Calculated properties

B2GP-PLYP-D3(BJ)//ωB97X-D3(BJ) gives the gas-phase dissociative ionization e⁻ + SbH2Ph → SbHPh⁺ + H + 2 e⁻ (remark: not checked against measurements) a thermochemical threshold energy at 0 K of 9.95 eV.
LAK with a full core hole on r2SCAN geometries gives an O atom (neighbours Zn at 1.87 Å (which has 4 O), Zn at 1.87 Å (4 O), Zn at 1.93 Å (4 O)) in amorphous mixed oxide of indium, gallium and zinc in the atomic proportions 5:1:6 (quenched sample no. 3, free of defects, convolved with a 1 eV broadening function, energies calibrated on the observed peak of ZnO) (remark: not checked against measurements; a learned potential made the glass) a peak cross-section of the O K-edge absorption (1st of 3 peaks) of 0.92 Mb, a peak cross-section of the O K-edge absorption (2nd of 3 peaks) of 0.47 Mb and a peak cross-section of the O K-edge absorption (3rd of 3 peaks) of 0.45 Mb.
r2SCAN with HSE06 band edges predicts that interstitial Li in cubic Y2O3 in Ia-3 (in the growth that favours it most, with chemical potentials relative to the elements of 0 eV for Li) (remark: a lower state may be missing; not checked against measurements) has a formation energy with Fermi level at valence band top (charge +1) of -3.75 eV and a formation energy with Fermi level in mid gap of -0.92 eV.
r2SCAN ΔSCF on r2SCAN+rVV10 geometries gives a Si atom (in C6H18N3Si; bonded to 3 N, and to Ru of the surface) of reacted SiH(NMe2)3 (split into C6H18N3Si (on Ru) and H (on Ru)) on uncovered (0001) face of ruthenium (adsorbed at an areal density of 0.99/nm²) (remark: not checked against measurements; other products may be lower) a core-level Si 2p3/2 binding-energy shift (relative to Si bonded to H and 3 N in gaseous SiH(NMe2)3, after adding the adsorbate-free surface's work function) of -0.42 eV, an initial-state part of the Si 2p3/2 shift (relative to Si bonded to H and 3 N in gaseous SiH(NMe2)3, after adding the adsorbate-free surface's work function) of 2.22 eV and a final-state (screening) part of the Si 2p3/2 shift (relative to Si bonded to H and 3 N in gaseous SiH(NMe2)3, after adding the adsorbate-free surface's work function) of -2.64 eV.
r²SCAN gives a single F-for-O substitution in an amorphous oxide with cation composition In:Ga:Zn = 3:2:1 (at an O site originally bonded to Ga at 1.88 Å, Zn at 2.15 Å, In at 2.17 Å, Ga at 2.25 Å) (remark: a learned potential made the glass; not checked against measurements; one site in one model) a reaction energy of filling the O vacancy (negative if favourable) (from ½F2, charge 0 when empty and +1 when filled, Fermi level at the conduction band minimum) of -4.29 eV and a reaction energy of filling the O vacancy (negative if favourable) (from ½F2, charge +2 when empty and +1 when filled, Fermi level at the conduction band minimum) of -4.46 eV.
optB88-vdW//rev-vdW-DF2 predicts that the reaction AlHI2* → AlI2* + H* on Al/Ir-terminated IrAl(110) (remark: the same calculation in rev-vdW-DF2 missed its lab check) has an energy of the transition state relative to the gas-phase reactant of -3.01 eV.
PBEsol + Boltzmann transport gives MnP-type NiSi(010) with 4.4 O atoms per nm², deposited at random and annealed (mean of 2 samples, 114 Å² surface cell) (remark: the same calculation in r2SCAN missed its lab check on pure metals) a diffuseness 1 - p of electron scattering (share of drift momentum lost, 0 if specular) of 0.870, an added resistivity times thickness per surface of a thick film (averaged over current directions) of 18.91 μΩ cm nm, an added resistivity times thickness per surface of a thick film (current along [100]) of 14.74 μΩ cm nm and an added resistivity times thickness per surface of a thick film (current along [001]) of 23.08 μΩ cm nm.
r²SCAN gives the NbC (111) surface in Fm$\bar{3}$m (stepped cleavage, slab 15.5 Å thick, in-plane lattice vectors of 6.34 and 6.34 Å at 60° to each other, carbon atom 2.29 Å deeper than the top atom of one face) a Bader charge of -1.60 e and a shortest C-Nb distance of 2.066 Å.